{"formula": "cubic AuK₃CsCl₃", "sg": "Pm3̄m", "xc": "r2SCAN", "electron effective mass [electron masses]": 0.64}
{"formula": "trigonal CrHfSi₂C₄", "sg": "P3m1", "xc": "HSE06", "electron effective mass [electron masses]": 0.30}
{"formula": "BaLaCuS2Te", "sg": "Cmcm", "xc": "PBEsol", "electron effective mass [electron masses]": 0.76}
{"formula": "Al6P5As", "sg": "C222", "xc": "M11-L", "electron effective mass [electron masses]": 0.41}
{"formula": "orthorhombic SiCO₄", "sg": "C222₁", "xc": "PBEsol", "electron effective mass [electron masses]": 0.57}
{"formula": "rhombohedral Ga₃Sc₄N₇", "sg": "R3̄m", "xc": "HSE06", "electron effective mass [electron masses]": 0.36}
{"formula": "Sr5CaGa4As8", "sg": "C2", "xc": "r2SCAN+D3(BJ)", "electron effective mass [electron masses]": 0.34}
{"formula": "rhombohedral Zn₄CdS₅", "sg": "R3m", "xc": "TPSS", "electron effective mass [electron masses]": 0.18}
{"formula": "orthorhombic AuYSrSTe₂", "sg": "Cmcm", "xc": "PBEsol", "remark": "doubtful", "electron effective mass [electron masses]": 0.65}
{"formula": "tetragonal Ca₂SrBaSb₂O", "sg": "I4mm", "xc": "rSCAN", "electron effective mass [electron masses]": 0.20}
{"formula": "Ag2HfWO6", "sg": "R-3", "xc": "vdW-DF3-opt2", "electron effective mass [electron masses]": 0.50}
{"formula": "trigonal BiTiLaO₆", "sg": "P312", "xc": "TASK", "electron effective mass [electron masses]": 0.82}